DFT results

We ran GFN1-xTB (tight binding) on LiAg7 (Fm-3m) (-1.6% uniaxial deformation along [110]) and found that its average volume per atom is 18.3 Å³ per atom.
We ran DFT (PBEsol) on Pb2ZrTiO6 (I4/m) (under biaxial strain of +0.8% in the (001) plane) and found that its average volume per atom is 13.1 Å³ per atom.